Calculated properties

| Compound | Symmetry | Functional | Mean Bader charge (Fe) [e] | Mean Bader charge (Rh) [e] | Mean Bader charge (Pt) [e] |
|---|---|---|---|---|---|
| Fe2Rh3Pt2 | Cmmm | r²SCAN | 0.72 | -0.20 | -0.42 |